Computed values

[PBEsol] LaAlB2O6 (R-3) (remark: doubtful): CBM effective mass = 3.09 m0
[r²SCAN] scandium indium sulfide ScInS2 (P63/mmc): CBM effective mass = 0.41 m0
[mBEEF] B2Al4P3As3 (P3m1): CBM effective mass = 0.21 m0
[LDA] Al2S2Se (Imm2): CBM effective mass = 0.37 m0
[r²SCAN] ordered SnTe0.25Se0.25S1.5 (R3m): CBM effective mass = 0.39 m0
[r2SCAN+SOC] Sc2SnSeS3 (Cm): CBM effective mass = 0.45 m0
[TM] Al4BNP4 (R3m) (remark: doubtful): CBM effective mass = 0.26 m0
[rVV10] Cd4Br3Cl5 (Pm): CBM effective mass = 0.30 m0
[vdW-DF] Cd6S5Te (Cm): CBM effective mass = 0.11 m0
[TASK] potassium lithium cadmium sulfide KLiCdS2 (I-4m2): CBM effective mass = 0.39 m0
[r²SCAN] Ba7SrO8 (P-6m2): CBM effective mass = 0.59 m0
[r²SCAN] PoAlGaSe4 (I-4): CBM effective mass = 0.31 m0
[r2SCAN-L] ordered Cs1.5K0.5Te (P-4m2): CBM effective mass = 0.34 m0
[MGGAC] zinc indium fluoride ZnInF5 (C2/c): CBM effective mass = 0.46 m0
[MS-PBEl] lanthanum titanium indium oxide La2TiInO6 (R-3): CBM effective mass = 1.63 m0
[PBEsol] lutetium copper tin sulfide LuCuSnS3 (P21/m): CBM effective mass = 0.44 m0
[PBEsol] ordered CuAlSe1.5S0.5 (Pm): CBM effective mass = 0.78 m0
[optB86b-vdW] ordered Mo0.25W0.75N2 (P-6m2): CBM effective mass = 0.69 m0
[PBEsol] Cd3ZnSe2Te2 (P3m1) (remark: doubtful: the gap is so narrow that the bands may be inverted): CBM effective mass = 0.05 m0
[HSE12] CaAl2S4 (P-42m): CBM effective mass = 0.33 m0
[TASK] lithium beryllium arsenide LiBeAs (P63mc): CBM effective mass = 0.38 m0
[PBEsol] Ba4Bi3SbO10 (P1): CBM effective mass = 0.83 m0
[SCAN+rVV10] ordered MgS0.25Te0.75 (Pmn21): CBM effective mass = 0.22 m0
[mBJ] potassium strontium magnesium phosphide K2SrMgP2 (P-4m2): CBM effective mass = 0.30 m0
[PBEsol] HfTiN2S (I4mm) (remark: doubtful): CBM effective mass = 0.25 m0
[LDA+SOC] KTlGeCl6 (F-43m): CBM effective mass = 0.35 m0
[r²SCAN] ordered In0.5Al0.5P0.5Sb0.5 (P2221): CBM effective mass = 0.13 m0
[r2SCAN+D4+SOC] ordered Zn0.5Cd0.5S0.25Te0.75 (C2): CBM effective mass = 0.11 m0
[mTASK] CaMg2NBi (P4/mmm): CBM effective mass = 0.09 m0
[r²SCAN] MgZn4Se5 (I-4): CBM effective mass = 0.15 m0
[TM] La2SH4 (R-3m): CBM effective mass = 0.70 m0
[r²SCAN] ordered Ba0.25Sr0.5Ca0.25O (Cmmm): CBM effective mass = 0.54 m0